First-principles data

We ran LDA on VFeCoNi (Pmmm) and found that its m_L (most magnetic element) is 0.041 Bohr magnetons, its Voigt-Reuss-Hill Poisson ratio ν_VRH is 0.265, its polycrystalline longitudinal elastic wave velocity v_l is 6.980 km/s, its aggregate shear-wave velocity V_S is 3.947 km/s and its θ_D from elastic constants is 599.6 K.
When Sc₂GeO₅ (C2/c) (+2% uniaxial strain along [010], other dimensions held) is calculated with PET-OMat-S (machine-learned potential), the strain energy E_s is 3.688 meV/atom and the uniaxial normal stress (compression negative) is 4.452 GPa.
We ran HSE06+D3(BJ) on AgSb₂Cl₁₂ (P1̄) and found that its volume is 26 A^3/atom.
We ran r²SCAN+D3(BJ) on Lu₂Br₅ (P2₁/m) (-1.5% uniaxial strain along [010]) and found that its longest center-to-vertex distance in the Lu coordination polyhedron is 3.107 Å and its mean transverse normal strain is 0.518 %.
When Y4AuHg (P4/mmm) (on the lattice of Y4AuZn) is calculated with SCAN+rVV10, the density of states within about 0.2 eV of the Fermi energy is 1.602 states/eV per atom.
When LiY₂RuO₆ (C2/m) (at 20 GPa) is calculated with r²SCANh, the magnetic moment is 0.3 μB/atom.
When C₇H₅Br₂NO₂ (P1̄) is calculated with HSE06+D3(BJ), the computed band-gap energy is 3.7 eV.
When RbPbP (P6₃mc) is calculated with GW (G₀W₀@PBE) (remark: doubtful: the step to a band edge, which was taken from another method's bands, may not hold here), the computed E_g^dir is 0.758 eV.
We ran BLYP on CdHgZn₂S₄ (I4̄2m) (-2% uniaxial strain along [001]) and found that its computed E_g^dir is 0.989 eV.
We ran SevenNet-l3i5 (machine-learned potential) on Sn₂Te₃ (P1) and found that its formation energy from the elements is -0.2 eV per atom.
When PtAg3 (Pm-3m) (at 8 GPa) is calculated with HSE06 (remark: doubtful: the k-mesh, or the interpolation on it, may be too coarse), the density of states within about 0.2 eV of the Fermi energy is 0.263 states/eV per atom and the average Fermi velocity is 10.99 10⁵ m/s.
We ran HSE06 on Cd4In2AsPN8 (Pm) (on the lattice of Zn4In2AsPN8) and found that its mean nearest-neighbor separation is 1.826 Å and its mean Cd-site bond distance (CN = 4) is 2.122 Å.
We ran r²SCAN+D3(BJ) on Sc₄SSeTe₄ (Cm) and found that its formation energy from the elements is -1.6 eV per atom.
When Mn₃Pt₄Ni (Cmmm) (+3.6% uniaxial strain along [100], other dimensions held) is calculated with PBEsol, the mean nearest-neighbor separation is 2.696 Å, the minimum first-shell coordination distance d_min of Mn is 2.688 Å and the longest center-to-vertex distance in the Mn coordination polyhedron is 2.736 Å.
When SbSeCl (P6₃mc) is calculated with r²SCAN+D4, the formation energy from the elements is -0.6 eV per atom.
When CsBe₄Bi₃ (P4/mmm) is calculated with r²SCAN+D4, the formation energy from the elements is 0.2 eV per atom.
We ran rev-vdW-DF2 on TiSn₂VSe₃S₅ (Pm) and found that its volume is 22 A^3/atom.
We ran PBEsol on BaAgCuSe₂ (Cmme) (remark: doubtful) and found that its relative permittivity ε_r (electronic contribution, averaged over directions) is 9.278 and its isotropically averaged refractive index n(λ → ∞) is 3.046.
We ran AM05 on Sc₂Au (I4/mmm) and found that its formation energy from the elements is -0.5 eV per atom.
When scheelite LaNbO₄ is calculated with PBEsol (remark: doubtful), the hole effective mass (harmonic mean over directions) is 2.188 m0.
When CoFeBi2O8 (Cmmm) (+0.75% biaxial strain in the (100) plane) is calculated with r²SCAN, the volume is 12 A^3/atom.
We ran r²SCAN on Rb₂WBr₂I₄ (I4/mmm) and found that its crystallographic density D_x is 4.907 g/cm^3, its mean nearest-neighbor separation is 2.924 Å, its length of lattice vector a is 8.189 Å, its c is 10.32 Å and its mean W-site bond distance (CN = 6) is 2.677 Å.
When PbCuF4 (C2/m) is calculated with LAK, the magnetic moment is 0.2 μB/atom.
When Nb₂O₅ (P1̄) is calculated with GLLB-SC, the computed band-gap energy is 5.1 eV. Experiment gives Nb2O5 (orthorhombic, Pbam) a band gap of 3.5 eV.
When SrPd₂GaAl (I4̄m2) is calculated with HSE06, the volume is 20 A^3/atom.
We ran PBEsol on ZnAl₂SnN₄ (Pm) and found that its computed E_g^dir is 0.781 eV.
We ran LDA on NbSnPtSe6 (R3) and found that its density of states within about 0.2 eV of the Fermi energy is 0.418 states/eV per atom.
We ran PBEsol on AuCuO (P2₁/m) (+1% biaxial strain in the (100) plane) and found that its computed E_g^dir is 0.190 eV.
We ran PBEsol on Fe₃CuO (Pm3̄m) and found that its elastic stiffness constant C44 is 63.05 GPa, its maximum local spin moment is 2.265 Bohr magnetons, its Voigt-Reuss-Hill Poisson ratio ν_VRH is 0.318, its polycrystalline longitudinal elastic wave velocity v_l is 6.355 km/s, its aggregate shear-wave velocity V_S is 3.284 km/s and its θ_D from elastic constants is 497.9 K.
When PdNiGe2 (P21/m) (at 6 GPa) is calculated with BEEF-vdW, the volume is 15 A^3/atom.
When Ga₃Se₂S (P3m1) is calculated with HSE06+D3(BJ), the computed E_g^dir is 1.932 eV and the hole effective mass (harmonic mean over directions) is 0.329 m0.
When Ga₂In₄AsSb₅ (Pmm2) is calculated with r²SCAN, the formation energy from the elements is -0.2 eV per atom.